DFT results

Crystal & System & Theory & Remark & Result \\
\hline
Cl-covered Si$_{0.5}$Ge$_{0.5}$(001) 2×1 surface, epitaxially strained by −2.0% to match Si & reaction SiCl2(g) + Cl* → SiCl3* (insertion in a surface bond) at a surface Si atom, 2.36 nm² supercell & HSE06-D3(BJ)//r2SCAN+rVV10 & not checked against measurements; one random arrangement of the alloy & adsorption energy before reaction (negative if bound) -0.41 eV; reaction energy relative to the separated reactants -1.79 eV \\
β-Si3N4(0001) with 6.0 NH2 and 6.0 NH per nm² & reaction N-H* + SiH2I2 → N-SiH2I* + HI (first ligand exchange), 1.50 nm² cell & rev-vdW-DF2//r2SCAN+rVV10 & not checked against measurements & adsorption energy before reaction (negative if bound) -0.53 eV; reaction energy ΔE, separated reactants → separated products -0.15 eV; reaction energy excluding product desorption (separated reactants to adsorbed products) -0.84 eV; energy needed to release the adsorbed product into the gas phase 0.69 eV \\
a-SiO$_{2}$ with 4.1 surface OH sites per nm² & etch step (*O)2Si(OH)2 + H2O(g) → (*O)Si(OH)3 + *OH (H2O breaking the Si-O back bond; once the site has reacted with 1 H2O), Si site with initial Si-O bond lengths of 1.62, 1.63, 1.63 and 1.64 Å, cleavage of the 1.63 Å bond, 1.45 nm² surface cell & RPBE//r2SCAN+rVV10 & not checked against measurements; one patch of a glass that a learned potential made; one site of one small amorphous model; the surface is metastable, as it has a lower form & reactant adsorption energy (negative if bound) -0.36 eV; reaction energy from separated reactants to product -0.28 eV; ΔE$_{rxn}$ (separated reactants → product, best site found) -0.51 eV \\
otherwise Cl-passivated Si(001)-(2 × 1) surface & reaction SiH3CH3(g) → SiH3* + CH3* (dissociative adsorption) at the two atoms of one dimer (bare Si and bare Si), cell area 2.36 nm² & HSE06-D3(BJ)//r2SCAN+rVV10 with a ωB97M-V cluster correction & not checked against measurements & reactant adsorption energy (negative if bound) -0.79 eV; reaction energy relative to the separated reactants -2.59 eV \\